Calculated properties

* Al2 Ga1 In1 N4 [Cm], -1.6% equibiaxial strain in (001): DFT-PBE maximum first-shell Al–neighbour separation r_max 1.962 Å, strain perpendicular to the (001) plane 1.214 %
* Ba1 Mn4 Ni3 O12 [R-3]: PBE+U magnetic moment 0.90 μ_B/atom
* Mg1 O2 Zn1 [Pmmn], -1% equibiaxial strain in (010): rigid-ion Morse (force field) atomic volume 9.2 A^3/atom
* Cs2SrV4O12 [P4/mmm], +1.5% uniaxial strain along [001]: DFT-r2SCAN me* 2.41 mₑ
* C2 Si1 Zr1 [P3m1]: DFT-PBEsol (remark: doubtful: the cell is unstable against strain in DFT) single-crystal elastic constant C11 278.6 GPa, single-crystal elastic constant C12 101.7 GPa, single-crystal elastic constant C13 105.1 GPa, single-crystal elastic constant C33 332.3 GPa, single-crystal elastic constant C44 -28.70 GPa
* 1T-PtSe₂ [P-3m1], under biaxial strain of -2.25% in the (0001) plane, other dimensions fixed: DFT-r2SCAN electronic density of states near the Fermi level (within about 0.2 eV) 0.196 states/eV per atom, Fermi-surface average of vF 4.839 10⁵ m/s
* Li2SrTa2O7 [I4/mmm]: DFT-PBE (remark: without LO-TO splitting) highest Γ-point phonon frequency 755 cm⁻¹
* Ge1 Pt2 Ru2 Si3 [Pm]: DFT-PBE computed bandgap energy 0.00 eV
* Mo3 S8 W1 [Pmm2], under biaxial strain of +1.5% in the (010) plane, other dimensions fixed: rev-vdW-DF2 computed bandgap energy 0.76 eV
* Al3 N8 Sc5 [P2/m]: MACE-MPA-0 (machine-learned potential) atomic volume 10.4 A^3/atom
* Mg1 P2 Ru1 [R3m]: DFT-PBEsol atomic volume 20.2 A^3/atom
* TiSn2S3Se3 [P3m1]: SevenNet-l3i5+D3(BJ) (machine-learned potential) wavenumber of the lowest-lying optical phonon at the Brillouin zone centre (negative if imaginary) 21.68 cm⁻¹